Calculated properties

| Crystal | Space group | Functional | Result |
|---|---|---|---|
| RbNa2Mn3(P2O7)2Cl | C2/c | r2SCAN+U | average atomic basin volume of rubidium from Bader analysis 26.6 Å3; average atomic basin volume of sodium from Bader analysis 8.6 Å3; average atomic basin volume of manganese from Bader analysis 10.8 Å3; average atomic basin volume of phosphorus from Bader analysis 2.8 Å3; average atomic basin volume of oxygen from Bader analysis 15.7 Å3; average atomic basin volume of chlorine from Bader analysis 27.7 Å3 |
| Ti6PdC4 | Cmcm | DFT-r2SCAN | average atomic basin volume of titanium from Bader analysis 9.2 Å3; average atomic basin volume of palladium from Bader analysis 23.6 Å3; average atomic basin volume of carbon from Bader analysis 13.3 Å3 |
| W2MoSe6 | P3m1 | r2SCAN+rVV10 | average atomic basin volume of tungsten from Bader analysis 14.2 Å3; average atomic basin volume of molybdenum from Bader analysis 13.8 Å3; average atomic basin volume of selenium from Bader analysis 24.9 Å3 |
| stannite SnCdCu₂Te₄ | - | r2SCAN+rVV10 | average atomic basin volume of copper from Bader analysis 17.2 Å3; average atomic basin volume of cadmium from Bader analysis 24.2 Å3; average atomic basin volume of tin from Bader analysis 26.6 Å3; average atomic basin volume of tellurium from Bader analysis 38.2 Å3 |